DFT results

At the CCSD(T)//ωB97X-D3(BJ) level, the gas-phase ligand exchange SiF4 + AlH(CH3)2 → SiHF3 + Al(CH3)2F (remark: not checked against measurements) shows a transition-state enthalpy at 298 K (relative to the separated reactants, singlet path, step 1 of 2) of -12.5 kJ/mol.
According to r2SCAN-D4//ωB97X-D3(BJ), the gas-phase oxidative addition RhCp + SiH2Cl2 → Rh(SiH2Cl)CpCl (remark: the same calculation in ωB97M-V missed its lab check on activation energies) has a transition-state enthalpy at 298 K (relative to the separated reactants, singlet path, step 2 of 2) of -156.5 kJ/mol.
According to PBE0-D3(BJ)//ωB97X-D3(BJ), the metathesis reaction BCl3 + BH3 → BHCl2 + BH2Cl in the gas phase (remark: not checked against measurements) has a transition-state enthalpy at 298 K (relative to the separated reactants, singlet path, step 1 of 2) of -16.6 kJ/mol.
According to PBE0-D3(BJ)//ωB97X-D3(BJ), the gas-phase ligand exchange Ni(CH2CHCH2)Cp + AlCl3 → NiCpCl + Al(CH2CHCH2)Cl2 (remark: not checked against measurements; spin-contaminated) has a transition-state enthalpy at 298 K (relative to the separated reactants, singlet path, step 1 of 2) of -43.3 kJ/mol.
According to PW6B95-D3(BJ)//ωB97X-D3(BJ) (ωB97X-V for some structures), the metathesis reaction MoOF4 + AlH(CH3)2 → MoH(O)F3 + Al(CH3)2F in the gas phase (remark: not checked against measurements) has a transition-state enthalpy at 298 K (relative to the separated reactants, singlet path, step 2 of 2) of -101.0 kJ/mol.
According to PW6B95-D3(BJ)//ωB97X-D3(BJ), the gas-phase ligand exchange Nb(CH3O)5 + SiH2Cl2 → Nb(CH3O)4Cl + SiH2ClOCH3 (remark: not checked against measurements; a lower saddle may exist) has a transition-state enthalpy at 298 K (relative to the separated reactants, singlet path, step 1 of 2) of -21.5 kJ/mol.
According to PW6B95-D3(BJ)//ωB97X-D3(BJ), the gas-phase protolysis CoCp2 + HI → CoCpI + CpH (remark: the same calculation in ωB97M-V missed its lab check on activation energies) has a transition-state enthalpy at 298 K (relative to the separated reactants, doublet path, step 1 of 2) of 51.4 kJ/mol.
According to ωB97M-V//ωB97X-D3(BJ), the gas-phase ligand exchange Cu(acac)2 + AlH(CH3)2 → CuH(acac) + Al(acac)(CH3)2 (acac: acetylacetonate) (remark: not checked against measurements) has a transition-state enthalpy at 298 K (relative to the separated reactants, doublet path, step 2 of 2) of -112.6 kJ/mol.